Calculated properties

In4AsN3 [P-43m] | GGA-PBE | bulk modulus 92 GPa
NaInSe2 [R-3m] | revPBE+D3(BJ) | wavenumber of the lowest-lying optical phonon at the Brillouin zone centre (negative if imaginary) 102.2 1/cm
AlSe [C2/m] | LDA | wavenumber of the lowest-lying optical phonon at the Brillouin zone centre (negative if imaginary) 112.1 1/cm
ordered Ga$_{0.5}$Al$_{0.5}$ [No. 166], +1.5% equibiaxial strain in (10$\bar{1}$0) | LDA | density of electronic states g(E) within roughly 0.2 eV on either side of the Fermi level 0.396 states/eV per atom | mean in-plane stress (negative in compression) 1.072 GPa